Computed values

CrWN₂ (Cm), Mn incorporated on the Cr sublattice (Mn_Cr), 1 in every 8 substituted
functional: PBEsol
lattice constant a: 4.921 Å
lattice parameter b: 2.873 Å
c-axis lattice parameter: 5.518 Å
average bond length at the dopant site (6 nearest neighbors): 2.132 Å
change in cell volume per atom: 0.337 %